compound	case	method	remark	result
W (110), bare	reaction Mo(NtBu)2(NMe2)2 → Mo(NtBu)(NMe2)2* + NtBu* (Mo(NtBu)2(NMe2)2 = bis(tert-butylimido)bis(dimethylamido)molybdenum) at a full inhibitor layer of butanethiol (bound by BuSH → C4H9S* + ½ H2; 6.1 per nm²), 1.48 nm² cell, gas at 10 Pa	transition-state theory on r2SCAN+rVV10	not checked against measurements; a surface atom is drawn up, over an unknown barrier; from a constrained structure, not a true saddle; the top may be a constrained point on the way into the layer; with estimated vibrations	log10 of the prefactor of the reaction from the adsorbed state in s⁻¹ at 250 °C 9.3; log10 of the first-order rate constant for reaction of the adsorbed species, in s⁻¹, at 250 °C -82.8
Cu (111), bare	reaction MoO2(acac)2 → MoO2(acac)* + acac* (MoO2(acac)2 = bis(acetylacetonato)dioxomolybdenum), 1.48 nm² cell, gas at 10 Pa	transition-state theory on r2SCAN+rVV10	this method missed its lab check on sticking probabilities; a higher saddle may lie on the way; crowded by its periodic images; the saddle may be that of another motion; with estimated vibrations	log10 of the prefactor of the reaction from the adsorbed state in s⁻¹ at 250 °C 11.5; log10 of the first-order rate constant for reaction of the adsorbed species, in s⁻¹, at 250 °C -1.0
clean (001) surface of C54-TiSi2	reaction [C2H5O]* + Hf(NMe2)4 → NMe2* + [C2H5O]Hf(NMe2)3 (Hf(NMe2)4 = tetrakis(dimethylamido)hafnium) at a full inhibitor layer of ethanol (bound by EtOH → C2H5O* + H*; 5.1 per nm²), less one molecule per cell,, 1.57 nm² cell, gas at 10 Pa	transition-state theory on r2SCAN+rVV10	not checked against measurements; a lower path may exist; from a constrained structure, not a true saddle; the slab has a lower form; with estimated vibrations	log10 of the prefactor of the reaction from the adsorbed state in s⁻¹ at 250 °C 8.1; log10 of the first-order rate constant for reaction of the adsorbed species, in s⁻¹, at 250 °C -8.5
bare Ru(0001)	reaction HfI4 → HfI3* + I* at a full inhibitor layer of 3-hexyne (bound by hexyne → C6H9* + ½ H2; 3.2 per nm²), less one molecule per cell,, 1.57 nm² cell, gas at 10 Pa	transition-state theory on r2SCAN+rVV10	not checked against measurements; from a constrained structure, not a true saddle; the inhibitors move aside, over an unknown barrier; the rate leaves out the wait in a deeper state, so may be far too fast; the top may be a constrained point on the way into the layer; with estimated vibrations	log10 of the prefactor of the reaction from the adsorbed state in s⁻¹ at 250 °C 12.7
amorphous TiO2 (4.1 OH per nm²) after chemisorption of Mo(PhEt)2 as O-Mo(PhEt)(PhEt·H)* at O-H* sites, with no ligand released	reaction Mo(PhEt)(PhEt·H)* + H2 → MoH(PhEt)(PhEt·H)* + H* (with that H on an atom that held the fragment), 1.46 nm² cell, gas at 10 Pa	transition-state theory on r2SCAN+rVV10	not checked against measurements; a lower path may exist; one patch of a glass that a learned potential made; the precursor's own reaction is doubtful; with estimated vibrations	log10 of the prefactor of the reaction from the adsorbed state in s⁻¹ at 250 °C 10.7; log10 of the first-order rate constant for reaction of the adsorbed species, in s⁻¹, at 250 °C -1.5
TiN(111) surface with 1 ML of NH at the lattice positions of the next N layer	reaction N-H* + HfCp(NMe2)3 → N-Hf(NMe2)3* + CpH (HfCp(NMe2)3 = (cyclopentadienyl)tris(dimethylamido)hafnium), 0.93 nm² cell, gas at 10 Pa	transition-state theory on r2SCAN+rVV10	this method missed its lab check on sticking probabilities; crowded by its periodic images; with estimated vibrations	log10 of the prefactor of the reaction from the adsorbed state in s⁻¹ at 250 °C 9.9; log10 of the first-order rate constant for reaction of the adsorbed species, in s⁻¹, at 250 °C -11.7
amorphous HfO2 with 6.7 OH per nm²	reaction ZnEt2 → ZnEt* + Et* (ZnEt2 = diethylzinc), 1.19 nm² cell, gas at 10 Pa	transition-state theory on r2SCAN+rVV10	this method missed its lab check on sticking probabilities; one patch of a glass that a learned potential made; with estimated vibrations	log10 of the prefactor of the reaction from the adsorbed state in s⁻¹ at 250 °C 12.0; log10 of the first-order rate constant for reaction of the adsorbed species, in s⁻¹, at 250 °C 7.3
amorphous MoO3 with 4.1 OH per nm² (a model of molybdenum's native oxide)	reaction [C2H3O2]* + MoCl5 → Cl* + [C2H3O2]MoCl4* at a full inhibitor layer of acetic acid (bound by AcOH + OH* → C2H3O2* + H2O; 4.1 per nm²), 1.46 nm² cell, gas at 10 Pa	transition-state theory on r2SCAN+rVV10	not checked against measurements; a structure isn't fully relaxed; from a constrained structure, not a true saddle; one patch of a glass that a learned potential made; the reference layer relaxed to a lower form; with estimated vibrations	log10 of the prefactor of the reaction from the adsorbed state in s⁻¹ at 400 °C 13.2; log10 of the first-order rate constant for reaction of the adsorbed species, in s⁻¹, at 400 °C 4.5